{"compound": "V4Pd", "space_group": "Fmmm", "system": "(100) surface, 7.7 Å film", "method": "r2SCAN", "electron work function [eV]": 3.88}
{"compound": "HfPt8", "space_group": "I4/mmm, No. 139", "method": "PBEsol", "formation energy per atom [eV per atom]": -0.53}
{"compound": "Cd4Hg2S5Te", "space_group": "C222, No. 21", "system": "neutral S monovacancy (VS) (site 1 of 3), 24-atom cell", "method": "optB88-vdW", "theoretical largest eigenvalue gap in the neighborhood of the Fermi level [eV]": 1.245, "theoretical E_gap (HOMO-LUMO) [eV]": 1.245}
{"compound": "Y5GaAl4", "space_group": "P4/mmm, No. 123", "method": "OFR2", "remark": "doubtful: it includes the strain energy of another functional's geometry", "formation energy per atom [eV per atom]": -0.48}
{"compound": "SrAgAl6", "space_group": "P4/mmm", "system": "neutral Al vacancy (5-fold site), 32-atom cell, from the pure elements", "method": "r2SCAN", "formation energy [eV]": 1.27}
{"compound": "TiGaAl", "space_group": "I4_1/amd, No. 141", "method": "r²SCAN+SOC", "density of states N(E) averaged over approximately EF ± 0.4 eV [states/eV per atom]": 0.412}
{"compound": "Co3PtNi3", "space_group": "P6_3/m, No. 176", "method": "PBEsol", "remark": "without LO-TO splitting", "top zone-centre optical mode [cm⁻¹]": 278}
{"compound": "Zn2Au10Ga9Sb9", "space_group": "Cm, No. 8", "system": "middle pair", "method": "PET-MAD-S 1.6 (machine-learned potential)", "E_int of the pair (< 0 for attraction) [eV]": -0.059}